Computed values

Crystal  Space group  Case  Theory  Remark  Result
CdZnS2  P3m1  -3.6% [0001] uniaxial strain, lateral dimensions fixed  GGA-PBEsol  -  lowest optical phonon at the zone centre (negative if imaginary) 43.13 cm⁻¹; mean electronic relative permittivity 6.136
V13Ni3  P4/mmm  -  GGA-PBEsol  -  density of states within about 0.4 eV of the Fermi level 1.220 states/eV per atom
Cu4NH  P-43m  -1.2% isotropic strain within the (001) plane  GGA-PBEsol  without LO-TO splitting  highest zone-center phonon 1396 cm-1
Pd5CoSi2Ge  Amm2  -  PET-OMat-S (machine-learned potential)  -  bulk modulus 159 GPa
Cd2HgF6  Immm  -  DFT-LDA  -  formation energy -2.08 eV/atom
CdSe  -  two-dimensional structure  GGA-PBE  doubtful  mean distance to the nearest neighbour 2.571 Å
TiAs  P63/mmc  -  r²SCAN  doubtful: it includes the strain energy of another functional's geometry  formation energy -0.97 eV/atom
Ti3HfCN3  R3m  +4.5% biaxial strain parallel to (0001), zero out-of-plane strain  r²SCAN  -  density of states within about 0.2 eV of the Fermi level 0.399 states/eV per atom; energy relative to the unstrained cell 75.21 meV/atom; mean in-plane stress, positive in tension 23.74 GPa
WNbCo6  P4/mmm  -  r2SCAN+rVV10  -  density of states within about 0.2 eV of the Fermi level 0.864 states/eV per atom
InGa3Te4  P3m1  -  PBE+rVV10L  -  volume 32.3 Å³/atom
PtCu3Al6  Pm  +2% [001] uniaxial strain, lateral dimensions fixed  GGA-PBEsol  -  mean distance to the nearest neighbour 2.476 Å; shortest distance from Pt to its first shell of neighbours 2.483 Å; longest distance from Pt to its first shell of neighbours 2.930 Å
Ge2Bi2SeTe4  Cm  +2% biaxial strain in the (001) plane  r²SCAN  doubtful: the k-points may have missed a band edge, or a crossing of bands  theoretical band gap 0.32 eV